According to r2SCAN+rVV10, KBeSbSe3 (P21/m) has a distance to the next valence band of 0.15 eV.
According to r2SCAN+rVV10, C$_{12}$H$_{11}$N$_{3}$O$_{4}$ (No. 4) has an electron mass (along b) of 1.4 m_e and an electron mass (at 9° from a) of 24 m_e.
According to r2SCAN, Ta6CrFe5 (Cmmm) has a plasma frequency of 3.79 eV, a rms Fermi velocity of 3.69 ×10⁵ m/s, a resistivity times mean free path of 13.9 ×10⁻¹⁶ Ω m², a lowest plasma frequency of 3.58 eV, a highest plasma frequency of 3.94 eV and a resistivity times mean free path along best axis of 13.2 ×10⁻¹⁶ Ω m².
At the r2SCAN+U+rVV10 level, Cl$_{7}$Cr$_{2}$Cs$_{2}$Rb (No. 139) shows an electrons per atom (filled shells, Cl 3p) of 5.6 and a band centre from the Fermi level (filled shells, Cl 3p) of -4.17 eV.
At the r2SCAN level, La2Pd8B (Amm2) shows a shear modulus of 36.5 GPa, a Young's modulus of 100 GPa, a Poisson ratio of 0.37, a density of 9.70 g/cm³, a hydrostatic bulk modulus of 131 GPa and a universal anisotropy index of 1.1.
At the r2SCAN level, Sc2Pt2Zn15 (R-3m) shows a states at the Fermi level of 0.42 per eV per atom.
At the r2SCAN+rVV10 level, KLiPbS$_{2}$ (No. 12) shows a quadrupole coupling size (Li) of 0.053 MHz, a highest NQR line (Li) of 0.027 MHz, a field gradient Vzz (Pb) of -28.6 ×10²¹ V/m² and a field gradient's asymmetry (Pb) of 0.10.
According to r2SCAN, BaSiTeO6 (P312) has a shear modulus of 56.3 GPa, a Young's modulus of 145 GPa, a Poisson ratio of 0.29, a density of 5.14 g/cm³, a hydrostatic bulk modulus of 110 GPa and a universal anisotropy index of 1.4.
According to r2SCAN, Ir4Au2B3 (Amm2) (remark: metallic, and in good metals electrons carry most of the heat) has a bulk over shear modulus of 4.06, a longitudinal sound speed of 4.35 km/s, a transverse sound speed of 1.87 km/s, a mean sound speed of 2.12 km/s, a Debye temperature of 271 K and a minimum lattice thermal conductivity of 0.83 W/(m K).
According to r2SCAN, Co$_{3}$Fe$_{3}$Ni$_{2}$ (No. 71) has a net moment of 1.95 μB/atom.
At the r2SCAN level, GeHf$_{4}$P$_{7}$ (No. 6) shows a band centre from the Fermi level (filled shells, P 3p) of -3.76 eV.
At the r2SCAN level, Co$_{2}$RhY$_{5}$ (No. 140) shows a volume of 23.0 Å³/atom.